Sn at the fcc Rh Σ9 (114)[11̄0] symmetric tilt GB, solute swapped for a Rh atom 3.4 Å from the plane of the boundary, one per 1.23 nm² of boundary area | r²SCAN (remark: this method missed its lab check) | segregation energy from a substitutional site in bulk Rh (negative if bound): -0.11 eV